Computed values

## Fe3Al intermetallic, (10-10) thin film, ~9 Å thick ({10-10} of the parent hexagonal lattice)
DFT (PBEsol) results
net spin moment: 1.53 μB/atom

## VNi12Ga3 intermetallic in P4/mmm
DFT (r2SCAN) results
remark: doubtful
bulk modulus: 213 GPa

## MgCu5 intermetallic in F-43m, Mg_Cu[0] center (6-fold site), simulation box of 48 atoms
DFT (r2SCAN) results
density of states within about 0.4 eV of the Fermi energy: 0.346 states/eV per atom

## Pt2AuAg8 intermetallic in C2/m
optB88-vdW results
density of states within about 0.4 eV of the Fermi energy: 0.330 states/eV per atom